First-principles data

Q: What does SevenNet-0 (machine-learned potential) give for CdSn3Se2Te2 (space group R3m)?
A: The softest optical mode frequency at q = 0 (negative if unstable) is 27.08 cm⁻¹.

Q: What does HISS give for orthorhombic Pd3Ni4 (space group No. 44) (nonmagnetic calculation) (remark: doubtful: it includes the strain energy of another functional's geometry)?
A: The energy with respect to the ferromagnetically initialized state is 849.6 meV per Ni atom.

Task: estimate the PBEsol result for tetragonal Pt4Ag3Sn (space group No. 139) (-1.2% (110) biaxial strain) (remark: doubtful: the k-mesh, or the interpolation on it, may be too coarse).
Answer: average DOS within approximately ±0.2 eV of the Fermi level 0.340 states/eV per atom

Task: estimate the r2SCAN result for MgCd5Se6 (space group R3).
Answer: formation enthalpy -0.87 eV per atom